First-principles data

Crystal, Symmetry, System, Method, Remark, Result
Sn5ZnO6, "Pm, #6", "sheet, 2 monolayers", LDA, -, directional harmonic mean hole mass ⟨1/m_h*⟩⁻¹ 1.664 m0
Bi2SSeTe, "R3m, #160", -, PW91, doubtful: the gap is so narrow that the bands may be inverted, directional harmonic mean hole mass ⟨1/m_h*⟩⁻¹ 0.184 m0
InAl3As2Sb2, "Pm, #6", -, PBEsol, -, directional harmonic mean hole mass ⟨1/m_h*⟩⁻¹ 0.167 m0
Al5In3P3As2Sb3, "Pm, #6", -, r2SCAN, -, directional harmonic mean hole mass ⟨1/m_h*⟩⁻¹ 0.207 m0; mixing energy relative to In8P3As2Sb3 and Al8P3As2Sb3 in the Pm structure 16.92 meV/atom
Zn8S4Se3Te, Pm, -, PBE, -, directional harmonic mean hole mass ⟨1/m_h*⟩⁻¹ 0.299 m0
InGaSSe, "P3m1, #156", "sheet, 2 monolayers", LDA, -, directional harmonic mean hole mass ⟨1/m_h*⟩⁻¹ 1.893 m0
HfMoN2O2, "C2/m, #12", -, PBEsol, -, directional harmonic mean hole mass ⟨1/m_h*⟩⁻¹ 1.802 m0
Si3Ge2Sn, "P3m1, #156", -, r2SCAN, doubtful: the gap is so narrow that the bands may be inverted, directional harmonic mean hole mass ⟨1/m_h*⟩⁻¹ 0.113 m0
BAs, P3m1, "sheet, 1 layer", rev-vdW-DF2, doubtful, directional harmonic mean hole mass ⟨1/m_h*⟩⁻¹ 0.157 m0
Sn2Ge2SSe3, "Pm, #6", "sheet, 2 monolayers", PBE, -, directional harmonic mean hole mass ⟨1/m_h*⟩⁻¹ 0.281 m0
Ge3SSeTe, "Cm, #8", -, SCAN, doubtful, directional harmonic mean hole mass ⟨1/m_h*⟩⁻¹ 0.068 m0
In2Al5AsSb3P3, Cm, -, LDA, -, directional harmonic mean hole mass ⟨1/m_h*⟩⁻¹ 0.293 m0
Cs2H6SnO6, "R-3, #148", -, PBE, doubtful, directional harmonic mean hole mass ⟨1/m_h*⟩⁻¹ 4.458 m0
CdZnW2O8, P2, -, PBEsol, doubtful, directional harmonic mean hole mass ⟨1/m_h*⟩⁻¹ 1.068 m0
molybdenum trioxide-II, -, "sheet, number of layers: 1", rev-vdW-DF2, -, directional harmonic mean hole mass ⟨1/m_h*⟩⁻¹ 1.201 m0
Mg2CdZn3O6, "R3, #146", -, PW91, doubtful, directional harmonic mean hole mass ⟨1/m_h*⟩⁻¹ 0.658 m0
In4TeSeS2, "Pm, #6", -, LDA, -, directional harmonic mean hole mass ⟨1/m_h*⟩⁻¹ 0.160 m0
Na3LiNb4O12, R3, -, PBE, -, directional harmonic mean hole mass ⟨1/m_h*⟩⁻¹ 3.229 m0; mixing energy relative to LiNbO3 and NaNbO3 in the R-3 structure 5.549 meV/atom
HfZr2Si3N8, P1, -, PBE, -, directional harmonic mean hole mass ⟨1/m_h*⟩⁻¹ 1.506 m0
SnZnTe2, "R3m, #160", "sheet, 2 monolayers", rev-vdW-DF2, -, directional harmonic mean hole mass ⟨1/m_h*⟩⁻¹ 0.173 m0
SnSb2Te4, R-3m, "sheet, 2 layers", r2SCAN+rVV10, -, directional harmonic mean hole mass ⟨1/m_h*⟩⁻¹ 0.527 m0
HfZrGe2O8, "I-4, #82", -, LDA, doubtful, directional harmonic mean hole mass ⟨1/m_h*⟩⁻¹ 1.450 m0
Sc2Ge2Se3S2, "P-3m1, #164", -, LDA, -, directional harmonic mean hole mass ⟨1/m_h*⟩⁻¹ 0.721 m0
CaSnGeO5, "C2/c, #15", -, PBEsol, doubtful, directional harmonic mean hole mass ⟨1/m_h*⟩⁻¹ 2.475 m0